First-principles data

- Sn$_6$Ge$_9$Si (Cm, no. 8), neutral Sn self-interstitial, 32-atom cell, from the pure elements: SevenNet-0 (machine-learned potential) formation energy 1.20 eV
- BaOsTeO6 (P312), neutral Li interstitial, 27-atom cell, from the pure elements: r²SCAN formation energy -1.81 eV